Calculated properties

At the r2SCAN+rVV10 level, Cs7Co4Se8 (C2/c) shows an electron density of states mass of 14 m_e, an effective density of conduction states at 300 K of 1.3e+21 per cm³, a distance to the next conduction band of its spin of 0.00 eV, a hole mass of 47 m_e, a hole density of states mass of 8.5 m_e and an effective density of valence states at 300 K of 6.2e+20 per cm³.
At the DFT-r2SCAN level, the strontium lead oxide Sr4PbO5 (I4) shows an electron density of states mass of 1.3 m_e, an effective density of conduction states at 300 K of 3.8e+19 per cm³, a distance to the next conduction band of 0.57 eV, a hole mass of 0.92 m_e, a hole density of states mass of 5.5 m_e and an effective density of valence states at 300 K of 3.3e+20 per cm³.
According to r2SCAN+U, the sodium nickel hafnium oxide Na2NiHfO4 (P2/m) has an electron density of states mass of 9.4 m_e, an effective density of conduction states at 300 K of 7.2e+20 per cm³, a distance to the next conduction band of its spin of 0.01 eV, a hole mass of 2.4 m_e, a hole density of states mass of 6.9 m_e and an effective density of valence states at 300 K of 4.5e+20 per cm³.
At the r2SCAN+rVV10 level, C10H10N4O2 (C2/c) shows an electron density of states mass of 11 m_e, an effective density of conduction states at 300 K of 9.4e+20 per cm³, a distance to the next conduction band of 0.00 eV, a hole mass of 31 m_e, a hole density of states mass of 21 m_e and an effective density of valence states at 300 K of 2.4e+21 per cm³.
At the DFT-r2SCAN level, AgNb(AsO4)2 (P-3m1) shows an electron density of states mass of 1.8 m_e, an effective density of conduction states at 300 K of 5.8e+19 per cm³, a distance to the next conduction band of 0.34 eV, a hole mass of 4.7 m_e, a hole density of states mass of 10 m_e and an effective density of valence states at 300 K of 8.1e+20 per cm³.
At the DFT-r2SCAN level, Sm3NS3 (Pnma) shows an electron density of states mass of 0.62 m_e, an effective density of conduction states at 300 K of 1.2e+19 per cm³, a distance to the next conduction band of 0.30 eV, a hole mass of 1.5 m_e, a hole density of states mass of 1.5 m_e and an effective density of valence states at 300 K of 4.6e+19 per cm³.
At the DFT-r2SCAN level, the bismuth aluminum sulfide Bi3Al5S12 (Ia-3d) shows an electron density of states mass of 2.8 m_e, an effective density of conduction states at 300 K of 1.2e+20 per cm³, a distance to the next conduction band of 0.00 eV, a hole mass of 3.3 m_e, a hole density of states mass of 8.5 m_e and an effective density of valence states at 300 K of 6.2e+20 per cm³.
At the DFT-r2SCAN level, the yttrium phosphide YP7 (P21/c) shows an electron density of states mass of 2.2 m_e, an effective density of conduction states at 300 K of 8.4e+19 per cm³, a distance to the next conduction band of 0.00 eV, a hole mass of 0.83 m_e, a hole density of states mass of 2.1 m_e and an effective density of valence states at 300 K of 7.7e+19 per cm³.